Calculated properties

BEEF-vdW predicts that RuPt3 (Pm-3m) has a volume per atom of 15 Å³ per atom.
HSE06 hybrid DFT gives Mg4Cd2S5Se (R3m) a theoretical lowest direct bandgap of 2.950 eV.
HSE06+BSE gives BeC2 (P4_2/mnm) an index of refraction n at a wavelength of 589 nm accounting for electron-hole attraction of 2.674.
rSCAN predicts that InRhPtMg (F-43m) has a mean density of states in a window of roughly ±0.2 eV centred on EF of 0.524 states/eV per atom and a Fermi velocity averaged over the Fermi surface of 4.919 10⁵ m/s.
HSE12+SOC predicts that ZnCuSrBa (R3m) (on the lattice of BaSrPtZn) (remark: doubtful) has a Fermi velocity averaged over the Fermi surface of 4.984 10⁵ m/s.
MGGAC predicts that NaLuPoTe (R-3m) has a theoretical lowest direct bandgap of 2.703 eV.
r2SCAN meta-GGA gives Ti3Si2 (P4/mbm) an ab-plane electron-phonon resistivity at room temperature of 41.01 micro-ohm cm, an e-ph resistivity at room temperature (I ∥ c) of 21.69 micro-ohm cm, an EPC constant λ of 0.322 and an average distance an electron travels between collisions at room temperature of 4.407 nm.
GGA-PBEsol predicts that Pd2MgCa2 (Immm) has a volume per atom of 22 Å³ per atom.
r2SCAN meta-GGA gives LuFrS2 (P6_3/mmc) a lowest zone-center optical phonon frequency (negative if imaginary) of 34.35 cm-1, an orientationally averaged electronic relative permittivity εr,∞ of 4.866, a zero-frequency electronic refractive index (directional average) of 2.206 and an extraordinary minus ordinary refractive index of -0.081.
vdW-DF-cx predicts that Sn2ZnN (P63/mmc) (on the lattice of Ti2ZnN) has a mean density of states in a window of roughly ±0.2 eV centred on EF of 0.320 states/eV per atom.
DFT-LDA predicts that Ru2CuNi (P4mm) (remark: doubtful: it includes the strain energy of another functional's geometry) has a ΔHf of 0.2 eV atom⁻¹.
CHGNet 0.3.0 (machine-learned potential) gives Ga4BAs5 (I-4m2) (+1% uniaxial strain along [100]) a lowest zone-center optical phonon frequency (negative if imaginary) of -188.2 cm-1.
r2SCAN+D3(BJ) predicts that Se5S3 (P1) (at 2 GPa) has a volume per atom of 25 Å³ per atom.
GGA-PBEsol gives CuPSe (Pnma) a mean density of states in a window of roughly ±0.4 eV centred on EF of 0.215 states/eV per atom.
GGA-PBEsol predicts that Au3Na2Cs (P4/mmm) (remark: without LO-TO splitting) has a maximum zone-center phonon frequency (no LO-TO splitting) of 199 cm-1.
HSE06 hybrid DFT gives Cs5H4F (C2/m) a lowest zone-center optical phonon frequency (negative if imaginary) of 33.73 cm-1.
r2SCAN meta-GGA predicts that BeMgCsI5 (P1) (remark: without LO-TO splitting) has a maximum zone-center phonon frequency (no LO-TO splitting) of 474 cm-1.
HSE06 hybrid DFT gives NbCrBa2S5O (I4mm) (remark: not the ground state; doubtful: it relaxed to a cell whose proportions differ from the given one's by over 8%) a max. atomic spin moment ms of 2.790 μ_B and a mixing energy relative to Ba2CrNbO6 and Ba2CrNbS6 in the Fm-3m structure of 28.95 meV/atom.
r2SCAN meta-GGA gives CrVSe4 (P2/m) (remark: doubtful: it includes the strain energy of another functional's geometry) a mixing energy relative to VSe2 and CrSe2 in the P-3m1 structure of 6.654 meV/atom.
HISS gives IrNb4 (I4/m) a theoretical VBM–CBM gap of 0.0 eV.
r2SCAN-L gives CuLiP2 (C2/m) a volume per atom of 18 Å³ per atom.
r2SCAN meta-GGA predicts that AlBN2 (P3m1) has a lowest zone-center optical phonon frequency (negative if imaginary) of 318.2 cm-1, a direction-averaged lattice contribution to the thermal conductivity at room temperature of 23.23 W/m·K, a lattice thermal conductivity perpendicular to the c axis at room temperature of 17.31 W/m·K, a lattice thermal conductivity κL along c at room temperature of 35.06 W/m·K and a mean κ_lat of the monoisotopic crystal at room temperature of 23.38 W/m·K.
GGA-PBEsol gives Cr2V (C2/m) a mean density of states in a window of roughly ±0.2 eV centred on EF of 0.578 states/eV per atom.
r2SCAN meta-GGA gives HfTiMoAu (P4mm) a crystallographic density Dx of 12.31 g/cm3, a ⟨dNN⟩ of 2.785 Å, a unit-cell parameter a of 3.306 Å, a unit cell dimension c of 6.407 Å and an average of the 14 shortest interatomic distances from the Au site of 3.058 Å.
r2SCAN meta-GGA gives GaAgGeSe4 (I-4) (remark: without LO-TO splitting) a maximum zone-center phonon frequency (no LO-TO splitting) of 274 cm-1.
GGA-PBEsol gives BiCdInBr5Cl (P1) a longitudinal sound velocity vl (polycrystalline) of 2.228 km/s, a shear sound speed (polycrystalline) of 1.065 km/s and a θD^el of 109.8 K.
r2SCAN meta-GGA predicts that Sr2YAgSe4 (P2/m) has a distance from yttrium to the closest atom in its first coordination shell of 2.883 Å and a longest Y–neighbour distance in the first coordination sphere of 2.915 Å.
r2SCAN meta-GGA predicts that SbSO (I4/mmm) (+2% uniaxial strain along [110], other dimensions held) (remark: without LO-TO splitting) has a maximum zone-center phonon frequency (no LO-TO splitting) of 517 cm-1.
PET-OMAD-S+D3(BJ) (machine-learned potential) predicts that Ta2Mg3O8 (R-3m) has a c44 of 84.77 GPa, a Voigt-Reuss-Hill Poisson ratio ν_VRH of 0.311, a longitudinal sound velocity vl (polycrystalline) of 5.742 km/s, a shear sound speed (polycrystalline) of 3.004 km/s and a θD^el of 440.8 K.
DFT-LDA gives PdSrH4 (Immm) (+3% shear strain between [001] and [100]) a theoretical lowest direct bandgap of 1.931 eV.
LDA (VWN)+SOC predicts that SnZn2Ca (Fm-3m) (remark: doubtful) has a Fermi velocity averaged over the Fermi surface of 6.511 10⁵ m/s.
DFT-LDA gives AlGa2BN4 (P-42m) a c33 of 354.4 GPa, a c44 of 189.9 GPa, a Voigt-Reuss-Hill Poisson ratio ν_VRH of 0.260, a calculated Vickers hardness (empirical relation) of 21.36 GPa, a longitudinal sound velocity vl (polycrystalline) of 9.274 km/s and a shear sound speed (polycrystalline) of 5.283 km/s.